Simulation summary

r²SCAN+rVV10 run on clean Ge(001) 2×1, reaction SiHCl3(g) → SiHCl2* + Cl* (dissociative adsorption; the two halves go to the two atoms of one dimer) at whichever two nearby dimer atoms give the lowest path (bare Ge and bare Ge), 2.56 nm² cell (remark: this method missed its lab check on barriers) finished: activation energy with respect to the adsorbed reactant = 0.37 eV, energy of the transition state above the separated reactants = -0.05 eV, reverse barrier = 1.58 eV, overall kinetic barrier (largest cumulative energy climb between any state and a later one) = 0.37 eV
r²SCAN on r²SCAN+rVV10 geometries run on hydrogen-passivated Si(100)-2×1 surface with a single H on every dimer atom, reacted hexafluoroacetylacetone (enol) (turned into C5H3F6O2 (with H from the slab, on Si)), coverage 0.85 per nm² (remark: other products may be lower) finished: E_vac(with adsorbate) − E_vac(without adsorbate) = 0.76 eV
r²SCAN run on ZrB2 (space group P6/mmm), AlB2-type structure, in shear on (0001) along [1-100], other stresses relaxed (remark: past the first instability in r2SCAN) finished: d_min(Zr–B) at peak stress (neighbor pairs of the unstrained lattice) = 2.37 Å, length of the longest original Zr–B bond at the stress maximum = 3.00 Å, shortest B–B bond length at peak stress among bonds present in the unstrained crystal = 1.8 Å, d_max(B–B) at peak stress over the neighbour pairs of the undeformed lattice = 1.83 Å
PBEsol + Landauer transport run on Co at the Σ5 (210)[001] symmetric tilt grain boundary in fcc Rh, substituting for Rh, 6.19 solute atoms per nm² (remark: the same calculation in r2SCAN missed its lab check on pure metals' clean boundaries; what a magnetic solute adds depends strongly on the functional; may not be converged) finished: solute-induced increase in specific grain boundary resistance = 0.167 fΩ m², area-normalized resistance = 0.485 fΩ m², R̄ = 53.2 %, Landauer conductance per unit area = 1.097 ×10¹⁵ S/m²